Computed values

When Sr2CdSb2 (space group Cmc2_1, #36) is calculated with DFT-HSE06, the calculated band gap is 1.25 eV. When CuGeAsTe (space group R3m, #160) is calculated with DFT-HSE06, the atomic volume is 24.6 Å3/atom.